DFT results

## HfMoNb (I4mm)
PET-OMAD-S (machine-learned potential) results
remark: doubtful: the cell is unstable against strain in DFT
shear modulus (Hill average): 35.98 GPa
Young's modulus (Hill average): 99.39 GPa
Poisson's ratio (Hill average): 0.381
longitudinal speed of sound in a polycrystal: 4.053 km/s
transverse speed of sound in a polycrystal: 1.776 km/s
elastic Debye temperature: 228.5 K

## SnCd₂SiP₄ (I4̄)
PET-OMAD-S (machine-learned potential) results
shear modulus (Hill average): 32.48 GPa
Young's modulus (Hill average): 84.70 GPa
elastic constant C11: 102.3 GPa
elastic constant C12: 58.37 GPa
elastic constant C13: 57.29 GPa
elastic constant C33: 97.03 GPa